Q: What does r²SCAN give for Ba2W2N5 (C2/m)?
A: The abs. cross section per particle volume (small sphere in water, 400–700 nm) is 6.3 μm²/μm³ and the abs. cross section per particle volume (small sphere in water, 700–1350 nm) is 3.0 μm²/μm³.

Q: What does r²SCAN give for Ag2 Ga1 Zn1 (P4/mmm)?
A: The abs. cross section per particle volume (small sphere in water, 400–700 nm) is 10 μm²/μm³ and the abs. cross section per particle volume (small sphere in water, 700–1350 nm) is 2.6 μm²/μm³.

Task: estimate the r²SCAN result for Au2 Ca1 Si1 (Cmcm).
Answer: abs. cross section per particle volume (small sphere in water, 400–700 nm) 26 μm²/μm³ and abs. cross section per particle volume (small sphere in water, 700–1350 nm) 7.2 μm²/μm³

Task: estimate the r²SCAN result for SrYGe3 (Cmcm).
Answer: abs. cross section per particle volume (small sphere in water, 400–700 nm) 13 μm²/μm³ and abs. cross section per particle volume (small sphere in water, 700–1350 nm) 7.1 μm²/μm³